Computed values

Si diffusion via the O–Si⁴⁺–O path around site 22 of a rough SiO2/Si(001) interface (∠Si–O–Si = 145°, 130°) by r2SCAN (CP2K, relaxed, arrangements: 3) → formation energy relative to the atom in crystalline Si 4.58 eV
Ge diffusion via the Si¹⁺-Si²⁺-O path at the Si(110)/SiO2 interface (model C, entry site 38, d(Si-Si) = 2.36 Å, ∠Si-O-Si = 139°) by hybrid DFT (HSE06) → formation energy relative to the atom in crystalline Si 3.30 eV, energy change in the hop -0.240 eV, migration barrier 0.39 eV
a-SiO2 model D O migration path O→Si⁴⁺→O (site 40, θ(Si-O-Si) = 123°, 128°) by HSE06 (VASP, on a learned potential's structure, cutoff ev: 700, fock grid: Normal) → formation energy relative to the atom in crystalline Si 3.75 eV
P diffusion step along Si³⁺-O-Si⁴⁺ linkage no. 5 (θ(Si-O-Si) = 132°) at the model C (110) Si/SiO2 interface by hybrid DFT (HSE06) → formation energy relative to the atom in crystalline Si 2.40 eV, energy change in the hop 0.220 eV, migration barrier 1.73 eV
Ga hopping along Si⁰-Si²⁺-O at a Si(001)/SiO2 interface, model A (entry 57: Si-Si 2.32 Å, Si-O-Si 148°) by r2SCAN (CP2K, relaxed, spin orbit: False) → formation energy relative to the atom in crystalline Si 3.14 eV
Sb migration along the Si⁰–Si²⁺–O path at a thick Si(001)/SiO2 interface (model C, entry 30, Si–Si bond length 2.33 Å, Si–O–Si bond angle 141°) by r2SCAN (VASP, on a learned potential's structure, mesh: 4, spin orbit: False) → formation energy relative to the atom in crystalline Si 3.53 eV
interfacial S hop along Si(III)-O-Si(III) in Si(110)/SiO2 (model D, site 13, bridge angle 137°) by HSE06 (CP2K, on a learned potential's structure) → formation energy relative to the atom in crystalline Si 1.15 eV